formula & symmetry & case & functional & remark & result \\
\hline
Al(CH$_{3}$)$_{2}$BrCl* → Al(CH$_{3}$)$_{2}$Br* + Cl* on the Al-terminated Al$_{3}$Ti(110) surface & - & - & r2SCAN+rVV10//rev-vdW-DF2 & the same calculation in rev-vdW-DF2 missed its lab check; the path may rise further; only an estimate, as no saddle converged; further bonds break past the saddle & E$_{a}$ from the adsorbed reactant 0.56 eV \\
4H-SiC & P6$_{3}$mc, #186 & Si-site W, 4H polytype, charge -1, spin 3/2, on the hexagonal site of Si, about C3v symmetry, nucleus: Si with 4 C at 1.85 to 1.90 Å, 3.11 Å from the atom with the most spin, mean of 6 alike & PBEsol on HSE06 geometries & a mean over unlike nuclei or directions; the isotropic part lacks core polarization & ²⁹Si isotropic hf coupling (A$_{xx}$ + A$_{yy}$ + A$_{zz}$)/3 -17.1 MHz; anisotropic ²⁹Si hyperfine constant b (A∥ = a + 2b) -0.83 MHz \\
Cu(111) (clean surface) & - & inhibitor layer of butylsilane (bound by SiH3(nBu) → SiC4H11* + ½ H2), 1.48 nm² supercell & rev-vdW-DF2//r2SCAN+rVV10 & r2SCAN+rVV10 missed its lab check on layers' densities and losses & differential reaction energy per molecule between coverages of 0 and 0.7 nm⁻² -0.78 eV; differential reaction energy per molecule between coverages of 0.7 and 1.3 nm⁻² -0.80 eV; differential reaction energy per molecule between coverages of 1.3 and 2 nm⁻² -1.00 eV; differential reaction energy per molecule between coverages of 2 and 2.7 nm⁻² -0.81 eV; differential reaction energy per molecule between coverages of 2.7 and 3.4 nm⁻² -0.72 eV; differential reaction energy per molecule between coverages of 3.4 and 4 nm⁻² -0.96 eV \\
gas-phase dissociative electron attachment e⁻ + AsH(OMe) → AsH + OCH3⁻ & - & - & r2SCAN-D4//ωB97X-D3(BJ) & not checked against measurements & reaction threshold energy from thermochemistry at 0 K 1.26 eV \\
rearranged bare β-Si$_{3}$N$_{4}$(0001) after 3-for-1 replacement of nitrogen by fluorine (2.0 N replaced per nm²) & - & 1.50 nm² surface cell & r2SCAN+rVV10 & a rebuilt layer, which a real surface needn't reach & pre-modification mean Bader charge of surface Si that becomes bonded to 1 added F 3.09 e; mean atoms-in-molecules (AIM) Bader charge after the modification for surface Si having 1 added F in its coordination shell 3.26 e; avg. Si-N back bond length, surface before modification, intact bonds, surface Si with 1 added F 1.771 Å; mean interatomic distance along intact Si–N back bonds in the modified surface, for surface Si binding 1 added F 1.724 Å \\
molybdenum silicide MoSi$_{2}$ & I4/mmm, #139 & isolated 0.39 nm thick (001) slab, atomic layers: 3, termination: Si on Mo (both faces), unrelaxed first interlayer spacing: 1.29 Å, temperature: 300 K, current direction: [110] & PBEsol on rescaled r2SCAN geometries & not checked against measurements; the relaxation wasn't fully converged; functionals differ widely on its moments & ballistic conductance divided by width (G$_{b}$/W) 7.77 G₀/nm; conductance per unit cross-section in the ballistic limit 1.54 ×10¹⁵ S/m²; ballistic conductance per area normalized to the bulk value 12.7; σ/σ$_{bulk}$ (same constant τ) 11.4 \\
ABC-type thermal ALD of TiAl (A = Ti(CH$_{3}$)Cl$_{3}$, B = Al(CH$_{3}$)$_{2}$Cl, C = H$_{2}$) on the Al-terminated γ-TiAl(110) surface & - & doses: 10 Pa for 2 s then 100 Pa for 10 s then 100 Pa for 10 s, with 5 s purges & a mean-field microkinetic model on r2SCAN+rVV10//rev-vdW-DF2 (worse than guessing on published processes) & this model missed its lab check; growth from the precursor alone may be false; the model has no sink for the precursor's carbon, so any that stays limits growth; saturation is unsure, as dense layers rebuild the surface; the slab's lower magnetic state isn't used; no growth of TiAl, with solid TiC favoured; that may be false, as this functional puts deposition too far uphill & net Al GPC at 100 °C 0.00 atoms/nm²; net Ti GPC at 100 °C 0.00 atoms/nm² \\
gas-phase dissociative electron attachment e⁻ + ZrCl3(OtBu) → ZrCl2(OtBu) + Cl⁻ & - & - & PBE0-D3(BJ)//ωB97X-D3(BJ) & not checked against measurements & reaction threshold energy from thermochemistry at 0 K 1.47 eV \\